Simulation summary

Se₇Sn [P2] | r2SCAN+rVV10 | energy of formation -0.15 eV/atom
Be₃CCr₃ [Fd3̄m] | GGA-PBEsol | energy of formation -0.21 eV/atom
Ba₂PtSn [Cmcm] | r²SCAN | energy of formation -0.76 eV/atom
Ca3La2N4 [P-1] | r²SCAN | energy of formation -1.17 eV/atom
AlN₅Si₃ [P2₁/m] | r²SCAN | energy of formation -1.29 eV/atom
IrO₃Ru [Pm] | r²SCAN | energy of formation -0.94 eV/atom
MnPd2Zn3 [P4/mmm] | r²SCAN | energy of formation -0.41 eV/atom
Al₃GeMn [I4/mmm] | r²SCAN | energy of formation -0.03 eV/atom
InN₃Sc₂ [P6₃/mcm] | r²SCAN | energy of formation -1.16 eV/atom
B₂O₃ (boron oxide) [P1] | r2SCAN+rVV10 | energy of formation -2.51 eV/atom; vs observed: B2O3 (α, hexagonal, P3121): formation enthalpy = -302 kcal/mol (298 K)
Y2ZrS5 [Pmc21], no spin | r2SCAN+rVV10 | energy of formation -2.17 eV/atom
AsCdNa [Pnma] | r2SCAN+rVV10 | energy of formation -0.49 eV/atom